Computed values

[DFT (r2SCAN)] orthorhombic TiSi2 (titanium disilicide) (space group No. 70), P interstitial migration, resting configuration: P substitutes for Si and expels it, lattice constants ordered a < b < c (remark: not checked against measurements; the lowest interstitial has a host atom off its site, which may take a high barrier to reach; in the undisturbed crystal it would dissolve less, bind to vacancies more strongly and perhaps move faster; an unconverged hop may be higher): migration barrier for diffusion along [100] (without zero-point energy) = 0.45 eV, migration barrier for diffusion along [100] (with zero-point energy) = 0.45 eV